Computed values

| Compound | Space group | Theory | Result |
|---|---|---|---|
| Al8C3N4 | No. 166 | r²SCAN | highest mode slope 4.7 cm-1/GPa; highest mode Gruneisen parameter 1.00; least Gruneisen parameter of modes from 50 cm-1 -0.16; bulk modulus 184 GPa |
| LiUNbO6 | No. 14 | r²SCAN | isochoric specific heat at 298 K 0.398 J/(g K) |